Simulation summary

PET-OMat-S (machine-learned potential) run on CaAuZn2Ga (I4mm) finished: bulk modulus = 64 GPa
EAM (force field) run on CoPd4Ni2Ag (P4mm) (remark: without LO-TO splitting) finished: highest zone-center phonon frequency = 251 cm⁻¹
DFT (PBEsol) run on IrCu4Ag (P3m1), uniaxial strain ∥ [11-20]: +1% finished: energy relative to the unstrained cell = 0.647 meV/atom, uniaxial stress, positive in tension = 1.558 GPa
DFT (PBEsol) run on IrPtRh4Ni2Al8 (Imm2), -4.5% uniaxial strain along [001], other dimensions held finished: calculated band gap = 0.00 eV
PET-OMat-S (machine-learned potential) run on Ca2CoRh3 (R-3m) finished: shear modulus (Hill average) = 44.17 GPa, Young's modulus (Hill average) = 116.5 GPa, elastic constant C11 = 181.0 GPa, elastic constant C12 = 72.19 GPa, elastic constant C13 = 69.54 GPa, elastic constant C33 = 176.7 GPa
MS2 run on AgSbS2 (P4mm) finished: formation energy = -0.12 eV per atom [lab value: AgSbS2 (phase not stated): formation enthalpy -103 kJ/mol (298 K, EMF)]
PBEsol+DMFT run on Pt2NiPdO8 (P-1) finished: largest lasting moment of a d shell in the paramagnet = 0.113 μB, largest instantaneous moment of a d shell = 1.229 μB
BEEF-vdW run on V7Ni (I4/mmm) finished: reflectance at 589 nm = 58.62 %, refractive index at 589 nm = 2.746, extinction coefficient at 589 nm = 3.537, refractive index at 193 nm = 1.060, extinction coefficient at 193 nm = 1.992
hybrid DFT (HSE06) run on ScTa2In4 (I4/mmm) finished: lowest optical phonon at the zone centre (negative if imaginary) = 71.88 cm⁻¹
r2SCAN+D3(BJ) run on ErSeBr (Pmmn) (remark: not the ground state) finished: formation energy = -2.35 eV per atom
DFT (PBEsol) run on WNi8 (I4/mmm) finished: lowest optical phonon at the zone centre (negative if imaginary) = 151.8 cm⁻¹
PBEsol+DMFT run on Nb3Fe2Cu (P4/mmm) finished: calculated band gap = 0.00 eV